Bi$_{4}$Se$_{3}$O$_{4}$ in Amm2, no. 38 | DFT (r2SCAN) (remark: without LO-TO splitting) | highest phonon wavenumber at q = 0 (without LO–TO splitting): 419 cm^-1
V$_{4}$NiPd intermetallic in Cmmm, no. 65, -1.5% biaxial strain in the (001) plane | DFT-PBEsol (remark: without LO-TO splitting) | highest phonon wavenumber at q = 0 (without LO–TO splitting): 317 cm^-1